DFT results

MnCoB (Ima2)
functional: r2SCAN meta-GGA
remark: doubtful: the cell and its end members may not have kept one structure
enthalpy of mixing ΔH_mix from the I4/mcm end members Mn2B and Co2B: -137.0 meV atom⁻¹